Computed values

* Fe$_{3}$CoN$_{4}$ (space group Pc, No. 7): r2SCAN mean atomic volume 9.3 Å^3/atom
* triclinic tetrathiafulvalene (C$_{6}$H$_{4}$S$_{4}$), at 3 GPa: HSE06+D3 maximum first-shell bond length around sulfur 1.740 angstrom, volume strain ε$_{V}$ -17.12 %
* VBi$_{2}$AsO$_{8}$ (space group I$\bar{4}$, No. 82): r2SCAN theoretical band-gap energy 2.69 eV
* Ru$_{8}$Co (space group I4/mmm, No. 139): PBEsol (remark: without LO-TO splitting) highest phonon wavenumber at q = 0 (without LO–TO splitting) 252 1/cm
* Au$_{7}$Mn (space group Fm$\bar{3}$m, No. 225), in the MnRh$_{7}$ lattice: HSE06 net magnetization 0.00 Bohr magnetons per atom
* GaAlZn$_{8}$ (space group C2/m, No. 12), -0.5% (001) biaxial strain: HSE06 (remark: doubtful: it relaxed to a cell whose proportions differ from the given one's by over 8%) DOS within ~0.2 eV of E$_{F}$ 0.244 states/eV per atom, strain energy E$_{s}$ 0.383 meV/atom, mean in-plane stress (negative in compression) -0.698 GPa
* Al$_{3}$Mo$_{3}$NbTi (space group Pmm2, No. 25): rSCAN DOS within ~0.2 eV of E$_{F}$ 0.631 states/eV per atom
* Sc$_{4}$S$_{3}$ (space group Cmmm, No. 65), -4.5% (001) biaxial strain: r2SCAN maximum first-shell bond length around sulfur 2.559 angstrom, ε$_{zz}$ (z normal to the (001) plane) 3.554 %
* InTi$_{4}$N$_{2}$S (space group P$\bar{6}$m2, No. 187): HSE06 DOS within ~0.2 eV of E$_{F}$ 0.388 states/eV per atom, Hill shear modulus 110.1 GPa, Young's modulus E in the Hill approximation 268.7 GPa, elastic stiffness coefficient c$_{11}$ 285.5 GPa, elastic stiffness coefficient c$_{12}$ 51.06 GPa, elastic stiffness coefficient c$_{13}$ 118.2 GPa
* Si2GeSn (space group Pmm2), +4.5% biaxial strain in the (001) plane: r2SCAN strain energy E$_{s}$ 36.18 meV/atom, mean in-plane stress (negative in compression) 5.097 GPa
* Pt4NiCuGa2 (space group P4/mmm): HSE06 enthalpy of formation -0.55 eV per atom
* NiAs-type baria (space group P6$_{3}$/mmc, No. 194), at 8 GPa: r2SCAN mean atomic volume 18.8 Å^3/atom
* Co$_{3}$Si$_{2}$ (space group P4/mmm, No. 123): r2SCAN theoretical band-gap energy 0.00 eV
* SnAlCuSe$_{4}$ (space group Imma, No. 74): EV93 electron band mass 0.14 mₑ
* PbGeSeO$_{6}$ (space group P312, No. 149): MACE-MPA-0 (machine-learned potential) mean atomic volume 13.3 Å^3/atom
* BiS$_{2}$ (bismuth disulfide) (space group C2/m, No. 12), +1.6% [001] uniaxial strain, lateral dimensions fixed: rev-vdW-DF2 hole effective mass m$_{h}$* harmonically averaged over directions 0.318 mₑ, strain energy E$_{s}$ 0.896 meV/atom, uniaxial normal stress (compression negative) 0.831 GPa